PBEsol gives silver orthothioarsenite (space group R3c) (+1.5% uniaxial deformation along [0001]) a mean transverse strain of -0.546 %.

HSE06@PBE predicts that GeSi5C6 (space group P3m1) (in the SnSi5C6 lattice) has a computed band gap of 2.58 eV.

PBE gives TaSb2PO10 (space group Amm2) a mean electron mass of 0.49 m_e.

PBE predicts that LiNi (space group Pm-3m) (in the LiAu lattice) (remark: doubtful) has a density of states within about 0.2 eV of the Fermi level of 1.246 states/eV per atom, a mean Fermi velocity of 2.573 10⁵ m/s, a largest spin moment on one atom of 0.000 μB and a spin polarisation near the Fermi level of -56.42 %.

SCAN gives Ti3Ir3GeSi2 (space group P-62m) (on the lattice of Ti3Co3GeSi2) a density of states within about 0.2 eV of the Fermi level of 0.468 states/eV per atom.

HSE06 gives RbKPb2I6 (space group P4/mmm) a computed band gap of 1.85 eV.

SevenNet-0 (machine-learned potential) gives scandium orthoaluminate (space group R3) an energy of formation of -3.20 eV/atom.

rev-vdW-DF2 gives PbZnS2 (space group R3m) a mean electron mass of 0.48 m_e.